* YNi2SiP [I4mm, No. 107]: DFT (PBEsol) lowest zone-centre optic mode frequency (negative when imaginary) 154.2 cm-1
* InGa2BAs4 [R3m, No. 160]: DFT (PBEsol) lowest zone-centre optic mode frequency (negative when imaginary) 39.36 cm-1
* LaAu2ZnAl2 [P-3m1]: DFT (PBEsol) lowest zone-centre optic mode frequency (negative when imaginary) 47.31 cm-1
* Sn3S2Se4 [C2/m, No. 12]: SevenNet-0+D3(BJ) (machine-learned potential) lowest zone-centre optic mode frequency (negative when imaginary) 37.25 cm-1